DFT results

Within r²SCAN, Mn<sub>3</sub>Ni<sub>12</sub>Ga (P4/mmm) is found to have an average atomic basin volume of manganese from Bader analysis of 10.0 Å³, an average atomic basin volume of nickel from Bader analysis of 11.4 Å³ and an average atomic basin volume of gallium from Bader analysis of 10.9 Å³.

TaNbMo<sub>2</sub> (P4/mmm) was studied in r²SCAN, where its average atomic basin volume of tantalum from Bader analysis equals 15.8 Å³, its average atomic basin volume of niobium from Bader analysis equals 14.8 Å³ and its average atomic basin volume of molybdenum from Bader analysis equals 18.0 Å³.

Within r²SCAN, Zr<sub>3</sub>Rh<sub>3</sub>Zn<sub>2</sub> (P6<sub>3</sub>/mcm) is found to have an average atomic basin volume of zirconium from Bader analysis of 15.5 Å³, an average atomic basin volume of rhodium from Bader analysis of 21.5 Å³ and an average atomic basin volume of zinc from Bader analysis of 13.0 Å³.

CsYZnTe3 (Cmcm) was studied in r2SCAN+rVV10, where its average atomic basin volume of cesium from Bader analysis equals 39.0 Å³, its average atomic basin volume of yttrium from Bader analysis equals 16.2 Å³, its average atomic basin volume of zinc from Bader analysis equals 16.5 Å³ and its average atomic basin volume of tellurium from Bader analysis equals 47.3 Å³.